Relaxed structures from a DFT study of Cl substituting for Al at the coincidence interface of IrAl(110) with O-terminated α-quartz SiO2(0001)

They can include metastable forms and reference structures, such as a clean host or a free molecule. Learned potentials proposed many of the starting structures, and made any amorphous part.

A periodic cell (Al63Ir63O72Si30), relaxed in r2SCAN with the first 38 atoms held:
228
Lattice="0 8.4671 0 -14.9678 0 0 -0.5509 -0.9643 24.3807" pbc="T T T"
Al -13.237 5.798 0.03
Ir -11.654 3.869 0.143
Al -4.306 5.952 0.079
Ir -8.662 8.091 0.149
Ir -5.742 3.913 0.219
Ir -14.893 3.962 0.206
Ir -8.649 4.043 0.19
Ir -2.746 4.045 0.237
Ir -14.695 8.234 0.212
Ir -11.917 8.236 0.198
Ir -2.844 8.154 0.217
Ir -5.69 8.269 0.213
Si -12.215 1.579 21.498
Si -9.733 5.807 21.552
Si -14.733 5.739 21.717
Si -7.29 1.727 21.75
Si -2.18 1.705 21.793
Si -4.706 5.992 21.775
O -13.592 0.952 21.983
O -0.994 4.904 22.312
O -10.976 5.304 22.412
O -5.91 1.82 22.624
O -8.476 5.984 22.592
O -3.346 6.146 22.655
O -8.473 1.477 22.832
O -11.264 1.665 22.831
O -3.3 1.253 22.92
O -0.937 1.65 22.893
O -5.817 5.534 22.92
O -13.713 5.913 22.992
Al -14.182 0.908 23.604
Al -2.096 5.154 23.636
Al -4.886 0.878 23.799
Al -7.585 5.045 23.811
Al -10.874 5.057 24.145
Al -10.785 0.637 24.218
Al -1.925 0.715 24.338
Al -7.863 0.76 24.372
Al -13.232 3.774 2.097
Al -10.235 3.8 2.143
Al -10.264 8.024 2.08
Ir -14.76 1.722 2.204
Ir -11.737 1.681 2.189
Ir -8.773 1.67 2.162
Ir -5.778 1.697 2.218
Ir -2.779 1.687 2.191
Al -7.262 3.811 2.179
Al -4.268 3.789 2.199
Al -1.292 3.825 2.23
Ir -14.737 5.915 2.19
Ir -11.757 5.909 2.161
Ir -8.777 5.924 2.19
Ir -5.78 5.923 2.199
Ir -2.764 5.946 2.239
Al -7.259 8.019 2.173
Al -1.263 8.03 2.15
Al -13.271 8.052 2.218
Al -4.275 8.053 2.227
Al -10.276 1.695 4.246
Al -13.258 5.931 4.246
Al -10.252 5.93 4.247
Al -13.241 1.705 4.261
Al -7.27 1.695 4.264
Al -4.272 1.701 4.275
Al -1.276 1.704 4.258
Ir -14.733 3.811 4.314
Ir -11.755 3.816 4.288
Ir -8.765 3.794 4.297
Ir -5.78 3.814 4.312
Ir -2.777 3.819 4.311
Al -7.282 5.933 4.257
Al -4.276 5.939 4.265
Al -1.254 5.943 4.281
Ir -11.753 8.032 4.288
Ir -5.777 8.042 4.31
Ir -2.761 8.05 4.319
Ir -14.749 8.059 4.313
Ir -8.775 8.051 4.292
Ir -14.739 1.701 6.396
Ir -11.748 1.698 6.376
Ir -8.779 1.698 6.387
Ir -5.772 1.69 6.379
Ir -2.767 1.705 6.369
Al -10.261 3.814 6.435
Al -4.287 3.819 6.412
Al -1.251 3.82 6.426
Ir -14.733 5.943 6.398
Ir -11.758 5.935 6.366
Ir -8.754 5.926 6.369
Ir -5.778 5.94 6.377
Ir -2.762 5.932 6.37
Al -10.28 8.054 6.416
Al -7.277 8.053 6.43
Al -4.251 8.055 6.429
Al -13.242 3.824 6.452
Al -7.262 3.814 6.46
Al -13.243 8.056 6.455
Al -1.266 8.061 6.469
Ir -2.78 3.831 8.428
Al -10.241 5.938 8.427
Al -13.227 1.731 8.518
Al -7.286 1.73 8.499
Al -4.246 1.701 8.518
Al -1.283 1.705 8.545
Ir -14.762 3.837 8.508
Ir -11.74 3.828 8.478
Ir -8.756 3.836 8.503
Ir -5.723 3.829 8.486
Al -4.247 5.961 8.474
Al -1.275 5.97 8.526
Ir -14.706 8.078 8.533
Ir -11.746 8.068 8.516
Ir -8.785 8.05 8.469
Ir -5.787 8.056 8.464
Ir -2.773 8.077 8.488
Al -10.273 1.722 8.576
Al -13.239 5.942 8.576
Al -7.261 5.919 8.562
Ir -8.751 1.73 10.518
Ir -5.751 1.69 10.487
Ir -14.723 1.764 10.543
Ir -14.798 5.929 10.547
Ir -11.563 5.856 10.505
Ir -5.704 5.93 10.523
Al -7.289 -0.391 10.591
Ir -2.804 1.516 10.639
Ir -11.82 1.837 10.603
Ir -8.829 5.955 10.555
Ir -2.789 6.16 10.56
Ir -1.417 3.832 10.864
Ir -4.064 3.852 10.937
Al -13.26 3.897 11.022
Ir -13.221 8.01 11.038
Al -7.135 3.738 11.056
Al -10.443 -0.304 11.275
Al -0.989 -0.344 11.345
Al -4.46 7.971 11.31
Al -10.247 3.653 11.526
Al -7.118 5.968 12.484
Al -4.545 1.852 12.597
Al -12.75 6.186 12.626
Al -13.134 1.241 12.741
Al -1.071 2.233 12.787
Al -2.138 5.129 12.792
O -10.167 -0.245 13.01
O -7.385 4.268 12.956
O -13.165 4.438 12.966
O -4.755 0.039 13.094
O -1.073 0.324 13.171
O -9.762 3.295 13.214
O -14.358 2.323 13.761
O -6.782 6.907 13.846
O -2.073 3.588 13.857
O -2.035 6.457 13.92
Si -8.555 3.894 14.085
O -12.061 6.669 14.129
O -4.431 2.471 14.188
Si -5.742 -0.464 14.332
Si -13.646 3.712 14.344
Si -11.024 7.883 14.301
Si -1.373 7.802 14.475
O -12.02 0.78 14.627
O -9.095 5.245 14.813
O -6.594 0.787 14.865
Si -3.391 3.448 14.873
O -14.601 4.734 15.119
O -7.778 3.052 15.238
O -4.099 4.871 15.156
O -15.028 7.338 15.348
O -2.243 0.324 15.417
O -12.491 3.198 15.352
O -4.831 7.396 15.517
O -10.062 7.594 15.577
Si -12.087 1.759 15.991
Si -7.032 1.832 15.999
Si -9.461 6.168 16.089
O -2.758 2.862 16.224
Si -14.59 5.991 16.16
Si -4.456 6.017 16.249
Si -2.287 1.373 16.643
O -10.66 1.848 16.708
O -13.141 6.201 16.815
O -5.714 2.174 16.907
O -8.113 1.205 17.017
O -10.591 5.473 17.023
O -8.126 6.404 16.962
O -13.196 1.245 17.057
O -3.155 6.301 17.138
O -0.819 1.549 17.245
O -5.653 5.546 17.224
O -0.659 5.579 17.325
O -3.412 0.897 17.682
Si -9.51 1.415 17.779
Si -11.966 5.737 17.831
Si -7.063 5.752 17.982
Si -14.436 1.412 18.101
Si -4.811 1.585 18.124
Si -2.015 5.828 18.156
O -9.857 0.016 18.488
O -7.544 4.303 18.502
O -12.354 4.352 18.558
O -5.571 0.391 18.871
O -9.388 2.542 18.934
O -2.467 4.496 18.948
O -14.269 2.707 19.043
O -11.818 6.875 18.963
O -14.639 0.117 19.051
O -4.483 2.782 19.155
O -1.798 7.018 19.208
O -6.94 6.696 19.292
Si -10.815 -0.54 19.663
Si -8.472 3.654 19.657
Si -13.276 3.778 19.751
Si -3.524 3.798 19.943
Si -6.231 -0.52 20.006
Si -0.83 -0.462 20.024
O -11.609 0.699 20.291
O -9.391 4.765 20.353
O -14.116 4.974 20.432
O -1.815 0.681 20.621
O -4.506 4.872 20.645
O -7.264 0.397 20.821
O -7.517 3.015 20.811
O -9.969 7.235 20.837
O -12.389 3.067 20.884
O -2.679 3.051 21.104
O -5.122 7.381 21.064
O -15.14 7.22 21.25

A slab (Al62ClIr63O72Si30), relaxed in r2SCAN with the first 38 atoms held:
228
Lattice="0 8.4671 0 -14.9678 0 0 0 0 37.18" pbc="T T F"
Si -12.215 1.579 15.008
Si -9.733 5.807 15.061
Si -14.733 5.739 15.227
Si -7.29 1.727 15.259
Si -2.18 1.705 15.303
Si -4.706 5.992 15.285
O -13.592 0.952 15.493
O -0.994 4.904 15.822
O -10.976 5.304 15.922
O -5.91 1.82 16.134
O -8.476 5.984 16.102
O -3.346 6.146 16.165
O -8.473 1.477 16.342
O -11.264 1.665 16.34
O -3.3 1.253 16.43
O -0.937 1.65 16.403
O -5.817 5.534 16.43
O -13.713 5.913 16.502
Al -14.182 0.908 17.114
Al -2.096 5.154 17.146
Al -4.886 0.878 17.309
Al -7.585 5.045 17.321
Al -10.785 0.637 17.728
Al -10.874 5.057 17.655
Al -1.925 0.715 17.847
Al -7.863 0.76 17.882
Al -13.788 4.834 17.921
Ir -12.205 2.905 18.034
Al -4.857 4.988 17.969
Ir -9.213 7.127 18.039
Ir -6.293 2.949 18.109
Ir -0.476 2.998 18.096
Ir -9.199 3.079 18.081
Ir -3.297 3.081 18.127
Ir -3.395 7.19 18.108
Ir -12.468 7.272 18.088
Ir -6.241 7.305 18.103
Ir -0.278 7.27 18.103
O -8.783 2.973 6.512
O -11.353 7.25 6.541
O -6.068 7.252 6.508
O -13.94 2.916 6.644
O -3.561 3.074 6.628
O -1.343 7.324 6.62
O -4.602 2.25 7.548
O -7.073 6.504 7.528
O -12.174 6.41 7.649
O -2.258 6.453 7.623
O -9.659 2.238 7.652
O -14.809 2.133 7.755
Si -8.688 3.485 8.043
Si -11.265 7.683 8.096
Si -6.127 7.718 8.054
Si -13.86 3.382 8.191
Si -3.712 3.448 8.193
Si -1.346 7.671 8.199
O -6.767 0.637 8.503
O -9.306 4.871 8.516
O -11.973 0.528 8.653
O -14.52 4.74 8.697
O -4.416 4.79 8.687
O -2.05 0.508 8.784
O -7.416 3.151 8.98
O -9.954 7.381 8.991
O -12.583 3.053 9.118
O -4.96 7.348 9.106
O -0.109 7.289 9.159
O -2.58 3.051 9.274
Si -6.921 1.76 9.643
Si -9.426 6.001 9.656
Si -12.031 1.679 9.777
Si -14.523 5.912 9.803
Si -4.468 5.965 9.784
Si -2.072 1.652 9.913
O -10.563 1.951 10.393
O -5.516 2.028 10.405
O -13.037 6.184 10.369
O -3.012 6.207 10.443
O -7.994 6.26 10.368
O -0.61 1.883 10.551
O -8.013 1.249 10.715
O -10.498 5.494 10.755
O -13.053 1.204 10.944
O -0.546 5.468 11.015
O -5.508 5.553 10.954
O -3.106 1.202 11.083
Si -9.444 1.413 11.432
Si -11.936 5.699 11.454
Si -7.003 5.727 11.534
Si -4.59 1.52 11.633
Si -2.014 5.739 11.629
Si -14.475 1.466 11.662
O -9.861 8.438 12.018
O -12.392 4.292 12.091
O -7.499 4.297 12.092
O -5.233 0.206 12.31
O -2.58 4.404 12.344
O -14.942 0.129 12.437
O -9.312 2.476 12.639
O -11.837 6.823 12.607
O -14.355 2.673 12.727
O -1.958 6.905 12.743
O -4.506 2.665 12.773
O -6.984 6.782 12.765
Si -10.816 7.914 13.217
Si -8.434 3.673 13.255
Si -13.299 3.753 13.312
Si -6.14 7.971 13.447
Si -3.546 3.759 13.459
Si -0.987 7.942 13.508
O -11.605 0.706 13.804
O -9.402 4.804 13.839
O -14.095 4.983 13.962
O -7.147 0.54 14.161
O -1.944 0.604 14.17
O -4.499 4.86 14.161
O -12.371 3.078 14.431
O -9.95 7.266 14.4
O -7.51 3.116 14.464
O -2.626 3.065 14.602
O -5.147 7.372 14.591
O -0.203 7.2 14.694
Al -13.787 2.793 19.974
Al -10.785 2.82 20.023
Ir -12.309 4.931 20.047
Al -10.814 7.042 19.961
Al -1.822 7.047 20.031
Ir -12.286 0.701 20.072
Ir -9.324 0.69 20.052
Ir -6.333 0.715 20.112
Ir -3.339 0.707 20.082
Ir -0.35 0.742 20.087
Al -7.811 2.831 20.065
Al -4.823 2.808 20.084
Al -1.851 2.842 20.113
Ir -9.325 4.945 20.081
Ir -6.334 4.944 20.098
Ir -0.327 4.937 20.075
Ir -3.324 4.965 20.133
Al -7.812 7.037 20.061
Al -13.822 7.069 20.099
Al -4.831 7.069 20.114
Al -13.792 0.716 22.124
Al -10.827 0.704 22.129
Al -7.828 0.702 22.145
Al -1.838 0.712 22.132
Al -13.816 4.94 22.123
Al -10.803 4.942 22.127
Al -4.831 0.708 22.165
Ir -12.308 2.829 22.16
Ir -9.316 2.804 22.182
Ir -6.333 2.823 22.212
Ir -3.339 2.827 22.201
Ir -0.326 2.819 22.189
Al -7.835 4.944 22.16
Al -4.834 4.946 22.161
Al -1.82 4.948 22.164
Ir -12.3 7.042 22.166
Ir -6.335 7.049 22.212
Ir -9.329 7.057 22.188
Ir -3.324 7.052 22.211
Ir -0.341 7.068 22.184
Ir -12.308 4.937 24.242
Ir -12.306 0.7 24.259
Ir -9.326 0.699 24.282
Ir -6.343 0.689 24.284
Ir -3.328 0.691 24.254
Ir -0.321 0.698 24.255
Al -13.804 2.828 24.289
Al -10.822 2.818 24.274
Al -7.816 2.821 24.315
Al -4.828 2.818 24.303
Al -1.826 2.816 24.288
Ir -9.319 4.92 24.283
Ir -6.324 4.942 24.304
Ir -3.329 4.924 24.289
Ir -0.337 4.943 24.269
Al -7.847 7.049 24.313
Al -4.814 7.046 24.309
Al -13.794 7.053 24.278
Al -10.824 7.056 24.301
Al -1.828 7.051 24.318
Ir -12.288 2.84 26.336
Ir -0.333 2.822 26.345
Al -13.796 0.717 26.395
Al -10.834 0.695 26.417
Al -7.849 0.707 26.444
Al -4.854 0.689 26.369
Al -1.775 0.683 26.369
Ir -3.322 2.737 26.356
Ir -9.327 2.813 26.381
Ir -6.322 2.82 26.377
Al -13.803 4.93 26.394
Al -10.833 4.945 26.38
Al -7.825 4.928 26.441
Al -1.876 4.928 26.437
Ir -12.325 7.044 26.374
Ir -9.341 7.039 26.398
Ir -6.337 7.049 26.385
Ir -0.3 7.046 26.366
Ir -3.328 7.065 26.373
Al -4.771 4.915 26.451
Ir -3.314 0.629 28.377
Ir -12.341 0.82 28.388
Ir -12.316 4.888 28.422
Ir -0.323 4.915 28.421
Ir -6.255 0.747 28.461
Ir -9.395 0.795 28.462
Ir -0.364 0.817 28.461
Al -7.807 2.787 28.542
Ir -9.35 4.986 28.475
Ir -6.32 4.98 28.498
Al -7.812 7.169 28.51
Al -13.825 2.839 28.598
Al -10.836 2.878 28.643
Ir -3.331 5.232 28.556
Ir -1.992 2.947 28.742
Al -4.925 7.112 28.652
Al -1.601 7.1 28.652
Ir -4.658 2.942 28.759
Al -11.029 7.056 28.828
Ir -13.779 7.166 28.791
Al -7.874 5.006 30.344
Al -4.739 1.173 30.419
Al -1.885 1.19 30.421
Al -13.771 5.392 30.353
Al -3.307 3.629 30.673
Cl -9.957 8.15 30.655

A slab (Al62ClIr63O72Si30), relaxed in r2SCAN with the first 38 atoms held:
228
Lattice="0 8.4671 0 -14.9678 0 0 0 0 37.18" pbc="T T F"
Si -12.215 1.579 15.008
Si -9.733 5.807 15.061
Si -14.733 5.739 15.227
Si -7.29 1.727 15.259
Si -2.18 1.705 15.303
Si -4.706 5.992 15.285
O -13.592 0.952 15.493
O -0.994 4.904 15.822
O -10.976 5.304 15.922
O -5.91 1.82 16.134
O -8.476 5.984 16.102
O -3.346 6.146 16.165
O -8.473 1.477 16.342
O -11.264 1.665 16.34
O -3.3 1.253 16.43
O -0.937 1.65 16.403
O -5.817 5.534 16.43
O -13.713 5.913 16.502
Al -14.182 0.908 17.114
Al -2.096 5.154 17.146
Al -4.886 0.878 17.309
Al -7.585 5.045 17.321
Al -10.785 0.637 17.728
Al -10.874 5.057 17.655
Al -1.925 0.715 17.847
Al -7.863 0.76 17.882
Al -13.788 4.834 17.921
Ir -12.205 2.905 18.034
Al -4.857 4.988 17.969
Ir -9.213 7.127 18.039
Ir -6.293 2.949 18.109
Ir -0.476 2.998 18.096
Ir -9.199 3.079 18.081
Ir -3.297 3.081 18.127
Ir -3.395 7.19 18.108
Ir -12.468 7.272 18.088
Ir -6.241 7.305 18.103
Ir -0.278 7.27 18.103
O -8.785 2.973 6.512
O -11.353 7.251 6.54
O -6.07 7.252 6.507
O -13.941 2.917 6.644
O -3.564 3.073 6.628
O -1.345 7.324 6.62
O -4.604 2.25 7.55
O -7.075 6.504 7.527
O -12.175 6.411 7.648
O -2.26 6.453 7.624
O -9.661 2.239 7.653
O -14.811 2.134 7.754
Si -8.689 3.486 8.043
Si -11.266 7.684 8.096
Si -6.128 7.718 8.053
Si -13.862 3.382 8.191
Si -3.713 3.449 8.193
Si -1.348 7.671 8.199
O -6.767 0.638 8.502
O -9.307 4.871 8.516
O -11.974 0.529 8.652
O -14.521 4.741 8.697
O -4.416 4.791 8.687
O -2.05 0.508 8.784
O -7.416 3.151 8.979
O -9.955 7.381 8.991
O -12.585 3.053 9.119
O -4.961 7.348 9.105
O -0.11 7.289 9.159
O -2.581 3.052 9.274
Si -6.922 1.76 9.642
Si -9.428 6.001 9.656
Si -12.033 1.68 9.777
Si -14.524 5.913 9.803
Si -4.469 5.966 9.783
Si -2.073 1.653 9.913
O -10.565 1.952 10.394
O -5.518 2.028 10.406
O -13.039 6.185 10.37
O -3.014 6.208 10.444
O -7.996 6.26 10.369
O -0.611 1.885 10.551
O -8.015 1.249 10.713
O -10.5 5.494 10.754
O -13.055 1.203 10.944
O -0.548 5.468 11.015
O -5.51 5.554 10.953
O -3.107 1.203 11.082
Si -9.446 1.413 11.431
Si -11.938 5.698 11.454
Si -7.004 5.727 11.534
Si -4.591 1.52 11.633
Si -2.016 5.739 11.63
Si -14.477 1.466 11.662
O -9.862 8.438 12.018
O -12.394 4.292 12.09
O -7.5 4.297 12.092
O -5.234 0.205 12.309
O -2.582 4.403 12.342
O -14.945 0.128 12.434
O -9.312 2.476 12.639
O -11.838 6.822 12.607
O -14.356 2.671 12.729
O -1.959 6.902 12.746
O -4.507 2.664 12.775
O -6.985 6.782 12.766
Si -10.817 7.913 13.216
Si -8.435 3.672 13.255
Si -13.299 3.752 13.312
Si -6.14 7.971 13.447
Si -3.547 3.758 13.459
Si -0.987 7.941 13.508
O -11.606 0.705 13.804
O -9.403 4.803 13.839
O -14.096 4.982 13.963
O -7.146 0.54 14.161
O -1.944 0.604 14.171
O -4.499 4.859 14.162
O -12.371 3.077 14.431
O -9.95 7.266 14.4
O -7.51 3.116 14.464
O -2.626 3.065 14.601
O -5.147 7.372 14.59
O -0.202 7.2 14.694
Al -13.788 2.795 19.975
Al -10.784 2.824 20.023
Ir -12.309 4.934 20.047
Al -10.813 7.047 19.96
Al -1.824 7.048 20.03
Ir -12.286 0.704 20.072
Ir -9.324 0.696 20.051
Ir -6.333 0.719 20.113
Ir -3.34 0.71 20.081
Ir -0.351 0.744 20.086
Al -7.812 2.835 20.066
Al -4.825 2.811 20.085
Al -1.851 2.844 20.113
Ir -6.335 4.947 20.098
Ir -0.328 4.939 20.075
Ir -9.325 4.951 20.081
Ir -3.325 4.966 20.133
Al -7.812 7.041 20.06
Al -13.823 7.071 20.098
Al -4.831 7.072 20.114
Al -13.793 0.72 22.122
Al -10.826 0.711 22.128
Al -7.829 0.71 22.146
Al -1.84 0.715 22.131
Al -13.817 4.942 22.122
Al -10.802 4.947 22.127
Al -4.832 0.712 22.166
Ir -12.309 2.833 22.16
Ir -9.317 2.815 22.186
Ir -6.335 2.828 22.215
Ir -3.339 2.829 22.201
Ir -0.326 2.821 22.19
Al -4.836 4.949 22.162
Al -1.82 4.95 22.164
Al -7.837 4.95 22.161
Ir -12.301 7.046 22.163
Ir -9.328 7.068 22.185
Ir -6.335 7.055 22.212
Ir -3.326 7.055 22.212
Ir -0.344 7.07 22.181
Ir -12.308 4.941 24.241
Ir -12.307 0.702 24.254
Ir -9.326 0.711 24.283
Ir -6.345 0.696 24.287
Ir -3.329 0.692 24.256
Ir -0.322 0.7 24.253
Al -13.8 2.83 24.293
Al -10.822 2.825 24.277
Al -7.825 2.83 24.324
Al -4.825 2.821 24.299
Al -1.828 2.818 24.288
Ir -9.32 4.942 24.287
Ir -6.326 4.948 24.305
Ir -3.329 4.927 24.289
Ir -0.337 4.942 24.269
Al -4.819 7.05 24.314
Al -13.802 7.053 24.264
Al -10.823 7.061 24.296
Al -7.842 7.058 24.309
Al -1.828 7.052 24.317
Ir -12.288 2.839 26.338
Ir -0.335 2.821 26.347
Al -13.798 0.721 26.389
Al -10.833 0.714 26.407
Al -4.853 0.689 26.373
Al -1.776 0.683 26.369
Ir -3.325 2.741 26.358
Ir -9.338 2.838 26.396
Ir -6.317 2.823 26.37
Al -13.799 4.926 26.397
Al -7.826 4.943 26.444
Al -4.772 4.92 26.448
Al -1.872 4.929 26.436
Al -10.833 4.952 26.384
Ir -12.335 7.043 26.359
Ir -0.294 7.047 26.363
Ir -9.34 7.067 26.394
Ir -6.343 7.053 26.394
Ir -3.326 7.064 26.373
Al -7.851 0.715 26.451
Ir -3.31 0.622 28.379
Ir -12.332 0.802 28.373
Ir -12.306 4.851 28.435
Ir -0.313 4.904 28.42
Ir -9.41 0.638 28.471
Ir -6.257 0.742 28.465
Ir -0.357 0.8 28.459
Al -7.776 2.778 28.489
Ir -9.345 4.947 28.482
Ir -6.314 4.978 28.499
Ir -3.327 5.221 28.55
Al -13.829 2.818 28.59
Al -10.997 7.037 28.649
Al -4.918 7.105 28.647
Al -1.601 7.089 28.644
Al -7.829 7.151 28.564
Ir -1.988 2.939 28.742
Al -10.83 2.849 28.837
Ir -4.654 2.934 28.767
Ir -13.771 7.142 28.793
Al -7.86 4.949 30.347
Al -4.737 1.164 30.42
Al -1.877 1.182 30.418
Al -13.767 5.376 30.359
Cl -9.903 1.702 30.7
Al -3.299 3.626 30.674

A slab (Al62ClIr63O72Si30), relaxed in r2SCAN with the first 38 atoms held:
228
Lattice="0 8.4671 0 -14.9678 0 0 0 0 37.18" pbc="T T F"
Si -12.215 1.579 15.008
Si -9.733 5.807 15.061
Si -14.733 5.739 15.227
Si -7.29 1.727 15.259
Si -2.18 1.705 15.303
Si -4.706 5.992 15.285
O -13.592 0.952 15.493
O -0.994 4.904 15.822
O -10.976 5.304 15.922
O -5.91 1.82 16.134
O -8.476 5.984 16.102
O -3.346 6.146 16.165
O -8.473 1.477 16.342
O -11.264 1.665 16.34
O -3.3 1.253 16.43
O -0.937 1.65 16.403
O -5.817 5.534 16.43
O -13.713 5.913 16.502
Al -14.182 0.908 17.114
Al -2.096 5.154 17.146
Al -4.886 0.878 17.309
Al -7.585 5.045 17.321
Al -10.785 0.637 17.728
Al -10.874 5.057 17.655
Al -1.925 0.715 17.847
Al -7.863 0.76 17.882
Al -13.788 4.834 17.921
Ir -12.205 2.905 18.034
Al -4.857 4.988 17.969
Ir -9.213 7.127 18.039
Ir -6.293 2.949 18.109
Ir -0.476 2.998 18.096
Ir -9.199 3.079 18.081
Ir -3.297 3.081 18.127
Ir -3.395 7.19 18.108
Ir -12.468 7.272 18.088
Ir -6.241 7.305 18.103
Ir -0.278 7.27 18.103
O -8.782 2.974 6.513
O -11.352 7.249 6.542
O -6.068 7.251 6.509
O -13.94 2.916 6.645
O -3.56 3.074 6.628
O -1.342 7.325 6.62
O -4.602 2.251 7.548
O -7.073 6.504 7.529
O -2.258 6.453 7.624
O -9.658 2.239 7.652
O -12.174 6.41 7.65
O -14.81 2.133 7.756
Si -8.687 3.486 8.044
Si -11.265 7.683 8.097
Si -6.127 7.718 8.055
Si -13.861 3.382 8.193
Si -3.712 3.449 8.193
Si -1.346 7.671 8.2
O -6.766 0.638 8.503
O -9.306 4.871 8.517
O -11.973 0.528 8.653
O -14.521 4.74 8.698
O -4.416 4.79 8.688
O -2.05 0.508 8.785
O -7.415 3.152 8.981
O -9.954 7.381 8.993
O -12.584 3.053 9.12
O -4.961 7.348 9.107
O -0.109 7.289 9.16
O -2.581 3.052 9.275
Si -6.921 1.76 9.644
Si -9.426 6.001 9.657
Si -12.032 1.679 9.778
Si -14.523 5.913 9.804
Si -4.468 5.965 9.785
Si -2.072 1.653 9.914
O -10.563 1.951 10.394
O -5.516 2.027 10.406
O -13.037 6.184 10.37
O -3.012 6.207 10.444
O -7.994 6.26 10.369
O -0.609 1.884 10.552
O -8.013 1.249 10.715
O -10.498 5.494 10.756
O -13.053 1.203 10.945
O -0.546 5.468 11.017
O -5.508 5.553 10.955
O -3.105 1.203 11.085
Si -9.444 1.413 11.432
Si -11.936 5.698 11.455
Si -7.003 5.727 11.535
Si -4.59 1.52 11.634
Si -2.015 5.739 11.63
Si -14.475 1.466 11.663
O -9.861 8.438 12.019
O -12.392 4.292 12.091
O -7.499 4.296 12.092
O -5.232 0.205 12.311
O -2.58 4.403 12.343
O -14.944 0.129 12.436
O -9.312 2.476 12.64
O -11.837 6.822 12.608
O -14.355 2.672 12.729
O -1.959 6.903 12.745
O -4.507 2.665 12.775
O -6.984 6.781 12.766
Si -10.816 7.914 13.217
Si -8.435 3.673 13.255
Si -13.299 3.752 13.313
Si -6.14 7.971 13.447
Si -3.546 3.758 13.46
Si -0.987 7.942 13.508
O -11.605 0.706 13.804
O -9.402 4.804 13.839
O -14.096 4.983 13.962
O -7.147 0.54 14.161
O -1.944 0.604 14.17
O -4.499 4.86 14.161
O -12.371 3.078 14.432
O -9.95 7.267 14.401
O -7.51 3.117 14.465
O -2.626 3.065 14.602
O -5.147 7.373 14.592
O -0.203 7.2 14.695
Ir -9.323 0.695 20.047
Al -13.79 2.796 19.975
Al -10.786 2.823 20.022
Ir -12.311 4.934 20.043
Al -10.814 7.046 19.959
Al -1.825 7.049 20.032
Ir -12.289 0.703 20.069
Ir -6.331 0.719 20.113
Ir -3.339 0.71 20.085
Ir -0.353 0.745 20.088
Al -7.809 2.835 20.065
Al -4.822 2.811 20.086
Al -1.852 2.845 20.116
Ir -9.324 4.949 20.075
Ir -6.332 4.947 20.099
Ir -0.331 4.939 20.077
Ir -3.325 4.967 20.136
Al -7.809 7.04 20.058
Al -13.826 7.072 20.098
Al -4.828 7.073 20.116
Al -13.795 0.722 22.123
Al -10.828 0.711 22.123
Al -7.827 0.711 22.144
Al -1.84 0.717 22.14
Al -13.82 4.943 22.122
Al -10.802 4.946 22.119
Al -4.83 0.714 22.17
Ir -12.312 2.833 22.155
Ir -9.316 2.812 22.174
Ir -6.333 2.829 22.216
Ir -3.34 2.832 22.208
Ir -0.328 2.823 22.195
Al -7.834 4.95 22.155
Al -4.834 4.951 22.168
Al -1.822 4.952 22.171
Ir -12.304 7.046 22.157
Ir -9.327 7.067 22.174
Ir -6.332 7.056 22.212
Ir -3.326 7.057 22.218
Ir -0.346 7.073 22.184
Ir -12.309 0.702 24.245
Ir -12.31 4.943 24.23
Ir -9.327 0.708 24.27
Ir -6.345 0.699 24.289
Ir -3.33 0.697 24.264
Ir -0.319 0.705 24.264
Al -13.8 2.832 24.299
Al -10.825 2.826 24.267
Al -7.827 2.832 24.324
Al -4.83 2.826 24.312
Al -1.827 2.822 24.298
Ir -9.321 4.938 24.257
Ir -6.328 4.95 24.308
Ir -3.329 4.931 24.299
Ir -0.336 4.948 24.277
Al -13.8 7.058 24.262
Al -10.823 7.062 24.278
Al -7.843 7.058 24.302
Al -4.822 7.053 24.323
Al -1.827 7.057 24.328
Ir -12.296 2.84 26.321
Ir -9.335 2.853 26.349
Ir -12.324 7.047 26.342
Al -13.775 0.726 26.416
Al -10.827 0.723 26.39
Al -7.869 0.721 26.438
Al -4.865 0.696 26.381
Al -1.774 0.691 26.377
Ir -3.325 2.746 26.366
Ir -6.326 2.83 26.384
Ir -0.335 2.831 26.358
Al -13.789 4.931 26.403
Al -10.832 4.938 26.368
Al -7.835 4.94 26.448
Ir -9.346 7.039 26.364
Ir -6.357 7.057 26.399
Ir -3.329 7.073 26.382
Ir -0.281 7.058 26.372
Al -4.78 4.926 26.461
Al -1.87 4.938 26.452
Ir -3.318 0.633 28.382
Ir -9.422 0.768 28.42
Ir -12.244 0.876 28.413
Ir -12.266 4.837 28.429
Ir -0.294 4.935 28.432
Ir -6.279 0.756 28.469
Ir -0.348 0.811 28.461
Al -7.85 2.778 28.527
Ir -9.373 4.958 28.478
Ir -6.336 4.983 28.506
Al -13.804 2.832 28.59
Ir -3.331 5.241 28.561
Al -10.972 7.074 28.634
Al -4.946 7.117 28.645
Al -1.595 7.105 28.644
Al -7.888 7.195 28.557
Ir -1.983 2.956 28.747
Ir -4.66 2.95 28.765
Ir -13.698 7.18 28.759
Al -10.804 2.88 29.366
Al -7.902 4.982 30.342
Al -13.713 5.399 30.33
Al -4.749 1.177 30.415
Al -1.878 1.194 30.412
Al -3.307 3.645 30.67
Cl -10.706 2.715 31.541
